{"formula": "WSi2", "sg": "I4/mmm", "case": "In_{i} diffusion", "xc": "r2SCAN", "remark": "not checked against measurements; a lower, disordered structure isn't counted", "migration energy in the (001) plane [eV]": 2.06, "upper bound on the migration barrier for three-dimensional diffusion [eV]": 3.72}
{"formula": "MoP", "sg": "P-6m2", "case": "vacancy-mediated migration of Co, substitutional on the P site, paired with V_P", "xc": "optB86b-vdW on r2SCAN geometries", "remark": "not checked against measurements; an upper bound; activation energies built on it missed their lab check", "migration energy in the (001) plane [eV]": 1.80, "upper bound on the migration barrier for three-dimensional diffusion [eV]": 3.01, "highest transition-state energy among the impurity hops, referenced to the ground-state impurity–vacancy complex [eV]": 0.64}
{"formula": "hexagonal La2O3", "sg": "P-3m1", "case": "Sn migration by the interstitial mechanism, path: the lowest for long-range travel within one plane, charge 0", "xc": "HSE06", "remark": "not checked against measurements", "Em [eV]": 0.68, "migration volume ΔVm = ∂Em/∂P [Å^3]": 2.0, "biaxial strain sensitivity of the activation energy for migration, (001) plane, tension positive [meV/%]": 74, "minimum strain derivative of the migration barrier over orientations, uniaxial stress along [100] (tensile strain positive) [meV/%]": -118, "max. dE_m/dε over orientations (uniaxial stress ∥ [100], tensile ε > 0) [meV/%]": 158}
{"formula": "rutile SnO2", "sg": "P42/mnm", "case": "F_{i} diffusion, path: the lowest for long-range travel along one line, charge +1", "xc": "r2SCAN", "remark": "not checked against measurements", "Em [eV]": 1.58}